With rev-vdW-DF2, we obtain for the band of the symmetric Ge-H stretch of GeH3 bonded to Ge (one mode per cell) at the reacting site after the step GeH4(g) → GeH3* + H* (at the two atoms of one dimer (bare Si and bare Ge)) on (001) face of silicon (2×1 structure, rest of the surface covered with H) (cell area 2.4 nm²) (remark: the product may have lower forms) a mean bond distance of the stretching bonds of 1.542 Å. Calculations on Si2H6 adsorbed on amorphous Al₂O₃ with 7.2 OH/nm² (1.11 nm² supercell) with transition-state theory on ωB97M-V//r²SCAN+rVV10 (remark: not checked against measurements; includes a surface proton's move; one patch of a glass that a learned potential made; the slab has a lower form) yield an Arrhenius desorption activation energy of the intact molecule at 250 °C of 0.61 eV, a base-10 logarithm of the rate constant for desorption of the intact molecule in s⁻¹ at 150 °C of 8.7, a base-10 logarithm of the rate constant for desorption of the intact molecule in s⁻¹ at 250 °C of 10.1, a base-10 logarithm of the rate constant for desorption of the intact molecule in s⁻¹ at 350 °C of 11.0 and a base-10 logarithm of the rate constant for desorption of the intact molecule in s⁻¹ at 450 °C of 11.7. Calculations on wurtzite AlN with Zn on 8.33% of the cation sites and Si on 8.33% of the cation sites ((0001) film at 0% biaxial strain, one quasi-random Al40Zn4Si4N48 cell, single domain) with r²SCAN+rVV10 (remark: this method missed its lab check) yield a d33,f along the film normal of 3.67 pm/V. With DFT (PBEsol), we obtain for the Geᵢ defect in 3C-silicon carbide (at the global minimum of its migration energy profile) (remark: a rival form or path lies close; not checked against measurements) a relaxation volume in charge state 0 of 23.1 Å^3. Calculations on the (Hᵢ–Ga(Ge)) defect complex in rutile germanium dioxide (q = 0, point group C1) with RPBE at r²SCAN's lattice yield a H-O bond distance at the defect site of 0.993 Å and a d(H···O) from the defect H to the closest acceptor it faces of 1.885 Å. With r²SCAN+rVV10, we obtain for the band of the Si-O stretch of OH bonded to Si (mixed with the bend of OH bonded to Si; motion of the slab's own bonds; 5 modes per cell) at the reacting site before the step O-H* + HfBr4 → O-HfBr3* + HBr on α-cristobalite SiO2(101) with 4.9 single silanols per nm² (1.6 nm² cell) (remark: not checked against measurements) an infrared intensity I_⊥ (per cell, field perpendicular to the surface plane) of 540 km/mol. Calculations on the third transition state in the aqueous cleavage of the Si-Si bond of Si(SiH3)(OH)2-SiH3 (a cluster model of silicon) by F⁻ with NH4⁺ (3 further explicit waters, etchant at 1 mol/L, its parts already together, associative path; at this point: H transfer) with ωB97M-V/SMD//B3LYP-D4 yield an IAO charge on the central Si atom of 1.57 e and a q_IAO(leaving Si) of -0.08 e. Calculations on the etch step *RuO2 + *O → RuO3(g) (the Ru is an adatom, and takes O from the terrace) on Ru(0001) with 1.0 O per nm² on its terrace (1.01 nm² cell) with r²SCAN+rVV10 yield an interatomic Ru-O distance in the activated complex (bond made by the reaction) of 2.05 Å, a Ru-O distance at the transition state, a bond that the reaction breaks, shorter of two of 2.63 Å, a r‡(Ru-O), longer of two cleaved bonds of 4.18 Å and a minimum possible magnitude of the TS imaginary frequency of 117 cm^-1.